| compound | space group | system | functional | result |
|---|---|---|---|---|
| trigonal Mo$_2$S$_3$Se | P3m1 | uniaxial strain ε = +0.5% along [11-20] | PBE+D3(BJ) | cell volume per atom 17.9 A^3/atom |
| Si2CGe | I-42d | -1% biaxial strain in the (001) plane | DFT-PBEsol | directional harmonic mean hole mass ⟨1/m$_h$*⟩⁻¹ 0.422 m_0; elastic strain energy 2.247 meV atom⁻¹; average in-plane normal stress (+ tensile, − compressive) -2.424 GPa |